compound & space group & case & method & remark & E_form [eV] \\
\hline
Hf2TiC3 & P-3m1, no. 164 & neutral Vac(Ti) defect, 24-atom cell, from the pure elements & GGA-PBE & - & 8.91 \\
ordered W0.5Mo0.5Ge0.75Si1.25 & Pm, no. 6 & neutral Vac(Ge) defect (next to 2 Ge, 1 Mo, 3 Si and 4 W), 24-atom cell, from the pure elements & GGA-PBE & doubtful: it includes the strain energy of another functional's geometry & 1.61 \\
WS2 & - & neutral Vac(S) defect in a sheet, 36-atom cell, W-rich & GGA-PBEsol & - & 1.68 \\
La2Si3O9 & P63/m & neutral O vacancy (2-fold site), 28-atom cell, from the pure elements & GGA-PBE & doubtful: it includes the strain energy of another functional's geometry & 4.72 \\
TaNbCN & P3m1 & neutral C-on-N antisite (next to 3 Nb and 3 Ta), 32-atom cell, from the pure elements & optB88-vdW & doubtful: it includes the strain energy of another functional's geometry & 1.24 \\
ordered Sc0.5In0.5N & P3m1, no. 156 & neutral Sc(In) defect, 36-atom cell, from the pure elements & MACE-MPA-0+D3(BJ) (machine-learned potential) & - & -3.69 \\
beta-tin Si & I41/amd, no. 141 & neutral N(i) defect, 32-atom cell, from the pure elements & GGA-PBEsol & - & 0.17 \\
YAl3O6 & R3, no. 146 & neutral H(i) defect, 40-atom cell, from the pure elements & GGA-PBE & doubtful: it includes the strain energy of another functional's geometry & 3.69 \\
quaternary Heusler MnCoNiSn & - & neutral Sn(Co) defect, 32-atom cell, from the pure elements & DFT-LDA & doubtful: it includes the strain energy of another functional's geometry & 1.47 \\
HfZr3O8 & Amm2 & neutral O vacancy (site 3 of 6), 24-atom cell, from the pure elements & revTPSS & doubtful: it includes the strain energy of another functional's geometry & 6.16 \\
W2Mo2S7Te & Cm & neutral S vacancy (site 2 of 7), 24-atom cell, from the pure elements & rVV10 & - & 3.26 \\
TlBiSe2 & R-3m & neutral Bi-on-Tl antisite, 28-atom cell, from the pure elements & GGA-PBEsol & doubtful & 0.57 \\
ordered Mg0.25Cd0.25Zn0.5Te & P-4m2, no. 115 & neutral Vac(Te) defect (next to 2 Mg and 2 Zn), 32-atom cell, from the pure elements & PET-OMat-S (machine-learned potential) & - & 3.06 \\
In2NP & R3m, no. 160 & neutral P(In) defect (next to 1 N), 28-atom cell, from the pure elements & DFT-LDA & doubtful: it includes the strain energy of another functional's geometry & -0.21 \\
BiSb3Se3Te3 & Cm, no. 8 & neutral Vac(Sb) defect (site 2 of 3), 30-atom cell, from the pure elements & PET-OMat-S+D3(BJ) (machine-learned potential) & - & 1.66 \\
ordered Ge0.5SiSn0.5C & Cm, no. 8 & neutral Sn(Ge) defect, 36-atom cell, from the pure elements & r2SCAN meta-GGA & - & 1.53 \\
Be3CdS2Te2 & R3m, no. 160 & neutral Vac(Te) defect (site 2 of 2), 32-atom cell, from the pure elements & PBEsol+D3(BJ) & doubtful: it includes the strain energy of another functional's geometry & 4.78 \\
hexagonal-diamond Ge & P63/mmc, no. 194 & neutral Ge(i) defect, 48-atom cell, from the pure elements & r2SCAN meta-GGA & doubtful: it includes the strain energy of another functional's geometry & 3.82 \\
CdZnO2 & P3m1 & neutral Zn vacancy (site 1 of 2), 32-atom cell, from the pure elements & PBEsol+D3 & doubtful: it includes the strain energy of another functional's geometry & 6.33 \\
WSSe & P-6m2, no. 187 & neutral Vac(W) defect (next to 6 S), 24-atom cell, from the pure elements & r2SCAN meta-GGA & doubtful: it includes the strain energy of another functional's geometry & 6.29 \\
TaWN2 & Pmm2, no. 25 & neutral Vac(W) defect, 32-atom cell, from the pure elements & r2SCAN meta-GGA & - & -2.51 \\
MoVS2Se2 & P-6m2, no. 187 & neutral Va(Se) defect, 24-atom cell, from the pure elements & MACE-MPA-0 (machine-learned potential) & doubtful: it includes the strain energy of another functional's geometry & 1.91 \\
Ca3GeO & Imma, no. 74 & neutral Vac(O) defect, 30-atom cell, from the pure elements & DFT-LDA & doubtful: it includes the strain energy of another functional's geometry & 7.18 \\
GaSe & - & neutral Se vacancy in a sheet, 36-atom cell, Se-rich & revPBE+D3(BJ) & doubtful: it includes the strain energy of another functional's geometry & 2.71 \\